Crystal & Symmetry & Case & Theory & Remark & E_form [eV] \\
\hline
YbZn2As2 & P-3m1 & neutral Yb vacancy, 30-atom cell, from the pure elements & vdW-DF-cx & doubtful: it includes the strain energy of another functional's geometry & 4.26 \\
La2AgIr3Ge4 & C222, No. 21 & neutral La(i) center, 30-atom host supercell, chemical potentials taken from the elemental phases & vdW-DF-C09 & doubtful: it includes the strain energy of another functional's geometry & 3.54 \\
MnPt14Pd & P4/mmm, No. 123 & neutral Vac(Pt) center (site 3 of 5), 32-atom host supercell, chemical potentials taken from the elemental phases & r²SCAN & - & 1.16 \\
Be17Zr2 & R-3m & neutral Be vacancy (12-fold site), 38-atom cell, Be-rich & LDA & doubtful: it includes the strain energy of another functional's geometry & 2.12 \\
ZrTi3Sb2P2 & P3m1, No. 156 & neutral Zr(Sb) center (next to 3 Ti and 3 Zr), 32-atom host supercell, chemical potentials taken from the elemental phases & GGA-PBEsol & - & 3.49 \\
SrCa3Mg4 & P4/mmm & neutral Sr-on-Mg antisite, 32-atom cell, from the pure elements & GGA-PBEsol & - & 0.64 \\
HfGe3Si2N8 & R3m & neutral Ge vacancy, 28-atom cell, from the pure elements & HSE & doubtful: it includes the strain energy of another functional's geometry & 4.25 \\
Pt3SeTe5 & P31m & neutral Te vacancy (site 2 of 2), 27-atom cell, from the pure elements & GGA-PBEsol & - & 2.01 \\
MgZr3Pt2PdAl2 & Cm, No. 8 & neutral Vac(Al) center, 27-atom host supercell, chemical potentials taken from the elemental phases & GGA-PBEsol & - & 2.52 \\
V2AuS4 & Imm2 & neutral Au-on-S antisite (3-fold site), 35-atom cell, from the pure elements & r²SCAN & - & 2.19 \\
Sr5Tl3 & Fmmm, No. 69 & neutral Vac(Sr) center (site 1 of 3), 32-atom supercell, Tl-rich conditions & r²SCAN+SOC & doubtful: it includes the strain energy of another functional's geometry & 0.50 \\
SrMg8Zn4 & C2/m, No. 12 & neutral Vac(Zn) center, 26-atom host supercell, chemical potentials taken from the elemental phases & GGA-PBEsol & - & 1.04 \\